Calculated properties

According to DFT (PBEsol), the YRhAu₂ (100) surface [I4/mmm, tetragonal] (6.0 Å film) has an electronic density of states near the Fermi level (within about 0.2 eV) of 0.748 states/eV per atom. At the DFT (r2SCAN) level, Ni6GeTe2 [I4mm] shows an electronic density of states near the Fermi level (within about 0.2 eV) of 0.593 states/eV per atom, an arithmetic mean of the Voigt and Reuss shear moduli of 48.20 GPa, a Young's modulus E in the Hill approximation of 128.0 GPa, an elastic stiffness c11 of 191.2 GPa, an elastic stiffness c12 of 63.64 GPa and an elastic stiffness c13 of 110.1 GPa. According to DFT (r2SCAN), the HgSnBi₂ (112̄0) surface [R3̄m, rhombohedral] (4.4 Å film) has an electronic density of states near the Fermi level (within about 0.2 eV) of 0.149 states/eV per atom. At the DFT-LDA level, the MoCr₄ (100) surface [I4/m, tetragonal] (12.9 Å film) shows an electronic density of states near the Fermi level (within about 0.2 eV) of 0.940 states/eV per atom.